Calculated properties

compound	case	method	remark	change in the vacuum energy level from the adsorbate-free to the adsorbate-covered surface [eV]
clean α-Al2O3(0001)	adsorbed product of the step Hf(NEtMe)4 → Hf(NEtMe)3* + NEtMe*, at a coverage of 0.73/nm²	r2SCAN on r2SCAN+rVV10 geometries	the product may have lower forms	-0.26
low-cristobalite SiO2 (101) facet terminated by single silanols at 4.9/nm²	intact adsorbed Si(OEt)4, at a coverage of 0.61/nm²	r2SCAN on r2SCAN+rVV10 geometries	-	-0.94